Computed values

crystal, space group, system, theory, remark, ΔEf [eV]
Ni2CuAl3, "P21/m, No. 11", "neutral Ni vacancy (VNi) (site 1 of 2), relative to the pure elements, supercell of 24 atoms", HSE06 hybrid DFT, doubtful: it includes the strain energy of another functional's geometry, 1.4
In4AlP4Sb, "Imm2, No. 44", "neutral Li interstitial (Li(i)), relative to the pure elements, supercell of 30 atoms", HSE06 hybrid DFT, doubtful: it includes the strain energy of another functional's geometry, 0.5
La2ScPt3Si4, "P-4m2, No. 115", "neutral La vacancy (VLa), relative to the pure elements, supercell of 30 atoms", r2SCAN meta-GGA, -, 5.0
MgCu2, "P63/mmc, No. 194", "neutral Cu vacancy (VCu) (site 1 of 2), Cu-rich environment, 36 atoms per supercell", r2SCAN+rVV10, -, 1.1